ZnMnP (P4/nmm)
functional: DFT (PBEsol)
remark: doubtful: it relaxed to a cell whose proportions differ from the given one's by over 8%
formation energy from the elements: -0.4 eV atom⁻¹

TiNi4Pt (F-43m)
functional: DFT (PBEsol)
formation energy from the elements: -0.4 eV atom⁻¹

Tl2Ga2Se3Te (R3m)
functional: rVV10
formation energy from the elements: -0.3 eV atom⁻¹

RbO (Cmce)
functional: MACE-MPA-0 (machine-learned potential)
formation energy from the elements: -1.1 eV atom⁻¹
measured: Rb2O2 (Immm): formation enthalpy = -472 kJ/mol, or -1.223 eV/atom (298 K)

Cd3Zn3S2Se4 (Cm)
functional: SevenNet-l3i5 (machine-learned potential)
formation energy from the elements: -0.7 eV atom⁻¹

Y2AlSi3 (Imm2)
functional: HSE06 hybrid DFT
remark: doubtful: it includes the strain energy of another functional's geometry
formation energy from the elements: -0.6 eV atom⁻¹

TaGe2 (P4/nmm)
functional: PET-OMAD-S (machine-learned potential)
formation energy from the elements: -0.2 eV atom⁻¹

LuAuSTe (R-3m)
functional: vdW-DF-C09
formation energy from the elements: -1.0 eV atom⁻¹

NbVIr2 (P4/mmm)
functional: DFT (PBEsol)
formation energy from the elements: -0.5 eV atom⁻¹

BaHgSe2 (Amm2)
functional: PET-MAD-S 1.6 (machine-learned potential)
formation energy from the elements: -1.4 eV atom⁻¹

NbV2B6 (P6/mmm)
functional: PET-OMAD-S (machine-learned potential)
formation energy from the elements: -0.8 eV atom⁻¹

NiSi (Fm-3m)
functional: DFT (PBEsol)
formation energy from the elements: 0.0 eV atom⁻¹
measured: NiSi (Pnma): formation enthalpy = -21.41 kcal/mol (298 K)